Calculated properties

formula  system  functional  lowest Hirshfeld spin population on one diethylamido ligand  highest Hirshfeld spin population on one diethylamido ligand
gaseous SiH(NEt2)2  name: bis(diethylamido)hydridosilicon  ωB97X-D3(BJ)  0.10  0.16